DFT results

GeGaSbTe4, aluminum substituting for germanium (Al_Ge) in a sheet, 1 in 4; PET-MAD-S 1.6 (machine-learned potential); substitution energy: -0.91 eV
GaAl5As6 (Pmm2), Sn substituting for As (site 2 of 4), 1 in 12; GGA-PBEsol; substitution energy: 1.88 eV
ThSc3As4 (Pm-3m), tantalum substituting for thorium (Ta_Th), 1 in 4; PET-OMat-S (machine-learned potential); substitution energy: 1.48 eV
LaYAl2O6 (R32), lead substituting for aluminum (Pb_Al), 1 in 8; GGA-PBEsol (remark: doubtful); substitution energy: 8.56 eV
NbWS4 (P-6m2), N substituting for S (next to 3 W), 1 in 16; MACE-MPA-0 (machine-learned potential) (remark: doubtful: it includes the strain energy of another functional's geometry); substitution energy: 2.18 eV
MgCd2Zn3O6 (Cm), indium substituting for cadmium (In_Cd) (site 2 of 2), 1 in 6; revPBE+D3(BJ) (remark: doubtful: it includes the strain energy of another functional's geometry); substitution energy: -0.83 eV
GeSi4C (P3m1), bismuth substituting for germanium (Bi_Ge), 1 in 4; RPBE (remark: doubtful: it includes the strain energy of another functional's geometry); substitution energy: 2.36 eV
Hf6NiSb2 (P31m), indium substituting for antimony (In_Sb), 1 in 6; GGA-PBE; substitution energy: 1.26 eV
TaNbO5 (P2/m), nitrogen substituting for oxygen (N_O) (next to 2 Nb), 1 in 20; r²SCAN (remark: doubtful: it includes the strain energy of another functional's geometry); substitution energy: 4.58 eV
rutile ZnF2 (P42/mnm), Au substituting for Zn, 1 in 8; GGA-PBE; substitution energy: 5.11 eV
CdHg5S5Se (P3m1), P substituting for S (site 3 of 5), 1 in 15; PET-OMat-S (machine-learned potential); substitution energy: 1.03 eV
ordered Ga0.5Al0.5N (P3m1), germanium substituting for gallium (Ge_Ga) (site 2 of 2), 1 in 8; PBE+rVV10L (remark: doubtful: it includes the strain energy of another functional's geometry); substitution energy: 2.54 eV
Th2GaH4 (I4/mcm), silicon substituting for gallium (Si_Ga), 1 in 6; GGA-PBEsol; substitution energy: -0.24 eV
B1 NaBr, lead substituting for sodium (Pb_Na), 1 in 16; PBE+D3(BJ) (remark: doubtful: it includes the strain energy of another functional's geometry); substitution energy: 4.09 eV
TiSeTe (P-6m2), phosphorus substituting for tellurium (P_Te), 1 in 8; rev-vdW-DF2; substitution energy: 0.45 eV
Mg3VN3 (Cmcm), oxygen substituting for nitrogen (O_N) (5-fold site), 1 in 12; GGA-PBEsol; substitution energy: -2.40 eV
AgI (I4/mmm), selenium substituting for iodine (Se_I), under -0.8% of biaxial strain in the (001) plane, 1 in 16; GGA-PBEsol; substitution energy: 0.98 eV
SrCu2As2 (I4/mmm), lithium substituting for copper (Li_Cu), 1 in 10; r²SCAN; substitution energy: -1.05 eV
HfZrTi2N4 (I4/mmm), tantalum substituting for hafnium (Ta_Hf), 1 in 4; GGA-PBE (remark: doubtful: it includes the strain energy of another functional's geometry); substitution energy: 1.44 eV
In2Ga2SSe3 (P3m1), phosphorus substituting for sulfur (P_S), 1 in 4; PBE+D3(BJ); substitution energy: 1.49 eV
Ba2SrSn3O9 (P-3m1), chlorine substituting for oxygen (Cl_O) (4-fold site), 1 in 18; BLYP (remark: doubtful: it includes the strain energy of another functional's geometry); substitution energy: 1.73 eV
Mg2Cd2STe3 (Pmm2), indium substituting for cadmium (In_Cd) (next to 4 Te), 1 in 8; r2SCAN+D3(BJ) (remark: doubtful: it includes the strain energy of another functional's geometry); substitution energy: 1.06 eV
HfZrTiN3 (C2), carbon substituting for nitrogen (C_N) (site 2 of 3), 1 in 15; MACE-MPA-0 (machine-learned potential); substitution energy: 1.35 eV
Y2LuScO6 (P3m1), magnesium substituting for yttrium (Mg_Y) (site 2 of 2), 1 in 8; GGA-PBE; substitution energy: 4.67 eV
Zn2GaAl3O8 (R-3m), indium substituting for zinc (In_Zn), 1 in 4; PBE+D3(BJ) (remark: doubtful: it includes the strain energy of another functional's geometry); substitution energy: 2.31 eV
cubic BaSnO3 (Pm-3m), Sr substituting for Ba, 1 in 8; AM05 (remark: doubtful); substitution energy: 0.21 eV
ordered PtGe0.25Si0.75 (Pm), copper substituting for silicon (Cu_Si) (site 3 of 3), 1 in 12; PET-OMAD-S (machine-learned potential); substitution energy: 0.73 eV
CsFe2As2 (I4/mmm), silicon substituting for arsenic (Si_As), 1 in 10; MACE-MPA-0 (machine-learned potential); substitution energy: 0.72 eV
L12 ScPt3, zirconium substituting for scandium (Zr_Sc), 1 in 8; PET-OMat-S (machine-learned potential); substitution energy: -0.18 eV
ordered In0.6Al0.4As (Cm), phosphorus substituting for arsenic (P_As) (site 2 of 5), 1 in 15; TPSS (remark: doubtful: it includes the strain energy of another functional's geometry); substitution energy: -0.08 eV
GaAlAsSb (Pmm2), Cd substituting for Ga, 1 in 8; GGA-PBE (remark: doubtful); substitution energy: 0.71 eV
Cu2ZnSnS4 (I-4), Li substituting for Zn, 1 in 4; GGA-PBEsol; substitution energy: -0.54 eV